First-principles data

crystal; symmetry; system; theory; separation of the gold–tin neighbours most extended by the load when sheared to 17.5% strain [angstrom]; separation of the gold–tin neighbours most extended by the load when sheared to 21% strain [angstrom]; separation of the gold–tin neighbours most extended by the load when sheared to 24.5% strain [angstrom]; separation of the gold–tin neighbours most extended by the load when sheared to 28% strain [angstrom]
AuSn; P6_3/mmc, no. 194; NiAs-type structure, in shear on (10-10) along [-12-10], other stresses relaxed; DFT (r2SCAN); 2.918; 2.939; 2.969; 3.002